DFT results

HISS run on PtRu2Ti3 [No. 123], (101)-oriented surface, 8.8 Å film finished: electronic density of states near the Fermi level (within about 0.2 eV) = 0.406 states/eV per atom
r2SCAN+rVV10 run on Sc3NiCu2 [Cmmm] finished: electronic density of states near the Fermi level (within about 0.2 eV) = 0.649 states/eV per atom
v2-sregTM run on Mg3Y3AuCu2 [P-62m], (10-10) surface, 19.2 Å film finished: electronic density of states near the Fermi level (within about 0.2 eV) = 0.927 states/eV per atom
PBEsol run on Cu2NiLa [No. 2], (001)-oriented surface, 18.0 Å film finished: electronic density of states near the Fermi level (within about 0.2 eV) = 0.603 states/eV per atom
r2SCAN+SOC run on AlMoTaTi [No. 99], (110)-oriented surface, 6.9 Å film finished: electronic density of states near the Fermi level (within about 0.2 eV) = 0.884 states/eV per atom
vdW-DF3-opt1 run on BiTaTi2 [No. 123] finished: electronic density of states near the Fermi level (within about 0.2 eV) = 0.790 states/eV per atom, average band velocity magnitude at EF = 3.229 10⁵ m/s
PBEsol run on AlLaSi2 [No. 164], (11-20)-oriented surface, 10.4 Å film finished: electronic density of states near the Fermi level (within about 0.2 eV) = 0.356 states/eV per atom
r²SCAN run on Rh2AgSn2 [P4/mbm], (100) surface, 11.3 Å film finished: electronic density of states near the Fermi level (within about 0.2 eV) = 0.516 states/eV per atom